Computed values

Task: estimate the HSE06 ΔSCF on r2SCAN+rVV10 geometries result for a Hf atom (in C5H5Hf; bonded to 5 C, and to 3 O of the surface) of the adsorbed product of the step O-H* + (O)2Hf(C5H5)(NMe2)* → (O)3Hf(C5H5)* + HNMe2 (earlier: HfCp(NMe2)3 binds at O-H and loses NMe2 as HNMe2, then the grafted group loses NMe2 as HNMe2 to another O-H) on hydroxylated (-111) surface of monoclinic HfO2 with 2.3 terminal and 2.3 bridging OH groups per nm² (areal coverage of 0.76 per square nanometer) (remark: not checked against measurements; the product may have lower forms; less sure for a transition metal in a compound).
Answer: hafnium 4f7/2 binding energy minus that of hafnium bonded to 3 nitrogen and 5 carbon atoms in gaseous HfCp(NMe2)3 0.82 eV

Q: What does PBEsol ΔSCF on r2SCAN+rVV10 geometries give for a Hf atom (in C12H15HfS; bonded to 10 C and S, and to O of the surface) of the adsorbed product of the step O-Hf(MeCp)2(OMe)* + H2S → O-Hf(MeCp)2(SH)* + MeOH (earlier: Hf(MeCp)2Me(OMe) binds at O-H and loses Me as CH4) on SiO2(101) (α-cristobalite, single SiOH: 4.9 nm⁻²) (areal coverage of 0.61 per square nanometer) (remark: not checked against measurements; the product may have lower forms; less sure for a transition metal in a compound)?
A: The core-level Hf 4f7/2 binding-energy shift (relative to Hf bonded to O and 11 C in gaseous Hf(MeCp)2Me(OMe)) is 0.82 eV.

Task: estimate the RPBE ΔSCF on r2SCAN+rVV10 geometries result for a Hf atom (bonded to 4 F, and to N of the surface) of intact adsorbed HfF4 on clean (100)-oriented TiN surface (areal coverage of 0.86 per square nanometer) (remark: not checked against measurements; less sure for a transition metal in a compound).
Answer: EB(Hf 4f7/2) + Φ(adsorbate-free surface) − EB(Hf 4f7/2 of Hf bonded to 4 F in gas-phase HfF4) -5.81 eV

Q: What does HSE06 ΔSCF on r2SCAN+rVV10 geometries give for a Hf atom (in C9H24HfN3; bonded to 3 N, and to 2 Ge of the surface) of the adsorbed product of the step Hf(NEtMe)4 → Hf(NEtMe)3* + NEtMe* on clean Ge(100)-p(2×2) surface with asymmetric dimers (areal coverage of 0.78 per square nanometer) (remark: not checked against measurements; the product may have lower forms; less sure, as electrons probably drifted into a level that the hole pulls down; less sure for a transition metal in a compound)?
A: The Hf 4f7/2 binding energy shift relative to Hf bonded to 4 N in gas-phase Hf(NEtMe)4 is 0.58 eV.

Q: What does HSE06 ΔSCF on r2SCAN+rVV10 geometries give for a Hf atom (in C9H24HfN3; bonded to 3 N, and to Si of the surface) of the adsorbed product of the step Hf(NEtMe)4 → Hf(NEtMe)3* + NEtMe* on clean Si(100)-p(2×2) surface with asymmetric dimers (areal coverage of 0.85 per square nanometer) (remark: not checked against measurements; the product may have lower forms; less sure, as electrons probably drifted into a level that the hole pulls down; less sure for a transition metal in a compound)?
A: The Hf 4f7/2 binding energy shift relative to Hf bonded to 4 N in gas-phase Hf(NEtMe)4 is 0.74 eV.